{"formula": "apatite-type V3Ba5O12F", "xc": "r2SCAN meta-GGA", "11 component of the elastic stiffness tensor in Voigt notation [GPa]": 101, "12 component of the elastic stiffness tensor in Voigt notation [GPa]": 46.3, "13 component of the elastic stiffness tensor in Voigt notation [GPa]": 44.7, "33 component of the elastic stiffness tensor in Voigt notation [GPa]": 118, "44 component of the elastic stiffness tensor in Voigt notation [GPa]": 25.9}
{"formula": "InNb4Te4Se4", "sg": "R3m", "xc": "r2SCAN+rVV10", "net spin moment μ_S from a spin-orbit calculation [μB per formula unit]": 0.99}
{"formula": "BiGeTe3", "sg": "P-31m", "xc": "HSE06 + SOC", "electron effective mass along the lightest direction [m_e]": 0.054, "electron effective mass along the heaviest direction [m_e]": 0.19, "electron density-of-states effective mass [m_e]": 0.060, "CB effective density of states at room temperature [per cm³]": 3.7e+17, "hole effective mass m_h* [m_e]": 0.19, "smallest eigenvalue of the hole effective mass tensor [m_e]": 0.18}
{"formula": "C19H21NO3", "sg": "P1", "xc": "r2SCAN+rVV10 shifted to the HSE06 gap", "n_∞": 1.72, "electronic contribution to the dielectric constant": 2.97, "n(589 nm)": 1.76, "long-wavelength birefringence": 0.138, "birefringence value (Δn) at λ = 589 nm": 0.154, "Abbe number": 30}
{"formula": "CuCaF6", "sg": "C2/m", "xc": "r2SCAN meta-GGA", "electron density-of-states effective mass [m_e]": 6.5, "CB effective density of states at room temperature [per cm³]": 4.2e+20, "spacing of the two lowest conduction bands in the spin channel of the CBM [eV]": 0.53, "hole effective mass m_h* [m_e]": 4.3, "m_dh* [m_e]": 5.4, "effective valence band density of states (300 K) [per cm³]": 3.1e+20}
{"formula": "La2Pd3AgZn4", "sg": "P-4m2", "xc": "r2SCAN meta-GGA", "DOS at E_F [per eV per atom]": 0.51}
{"formula": "Tl3PrPm2Te6", "sg": "C2/m", "xc": "r2SCAN+rVV10", "electron effective mass along the a axis [m_e]": 0.40, "effective electron mass in the b direction [m_e]": 0.41, "m_e* (⊥ ab) [m_e]": 3.4}
{"formula": "HgVSbI6", "sg": "P312", "xc": "r2SCAN meta-GGA", "mean combined spin moment of each V atom and the polarization it induces [μB]": 2.55}
{"formula": "ZrPbCl6", "sg": "C2/m", "xc": "r2SCAN+rVV10", "d_NN(Zr–Cl) [Å]": 2.46, "d_NN(Pb–Cl) [Å]": 2.87}
{"formula": "Al7Cr", "sg": "Fm-3m", "xc": "r2SCAN meta-GGA", "Cr 3d partial density of states at the Fermi level per eV per Cr atom": 0.52, "Al 3p partial density of states at the Fermi level per eV per Al atom": 0.25}
{"formula": "Pt8DyP2", "sg": "C2/m", "xc": "r2SCAN meta-GGA", "formation energy from the elements [eV atom⁻¹]": -0.72}
{"formula": "PuInCdCl6", "sg": "P-31c", "xc": "r2SCAN+rVV10 shifted to the HSE06 gap", "n_∞": 1.79, "electronic contribution to the dielectric constant": 3.21, "n(589 nm)": 1.83, "long-wavelength birefringence": 0.023, "birefringence value (Δn) at λ = 589 nm": 0.024, "Abbe number": 30}